Calculated properties

DFT-PBEsol run on CuZn2AlTe4 (Aem2) finished: energy relative to the I-42m order = 9.618 meV/atom
SG4 run on Ta3NbMo2 (I4/mmm), -0.5% biaxial strain in the (001) plane finished: volume = 16.7 Å³ per atom
PET-OMat-S (machine-learned potential) run on Ni5ZnAl2 (Cmmm) finished: lowest optical phonon at the zone centre (negative if imaginary) = 115.6 cm⁻¹
WC run on UPTe (P4/nmm) finished: density of states within about 0.2 eV of the Fermi level = 2.425 states/eV per atom, spin polarisation near the Fermi level = 78.90 %, largest spin moment on one atom = 1.550 μB; vs expt.: UPTe (UGeTe type, I4/mmm): ordered moment 1.4 μB (for U)
DFT-HSE06 run on Ag2CdSnTe4 (I-42m), uniaxially strained by +2% along [001], zero transverse strain finished: calculated smallest direct gap = 0.529 eV
DFT-r2SCAN run on MnGa2 (P4/mmm) finished: formation energy = -0.16 eV per atom
MS1 run on Cu2InSn (Pmmn), initial space group Pmmn (remark: doubtful: it includes the strain energy of another functional's geometry) finished: formation energy = -0.05 eV per atom
evGW0@r2SCAN run on BaYLiTe3 (P21/m) finished: calculated band gap = 1.97 eV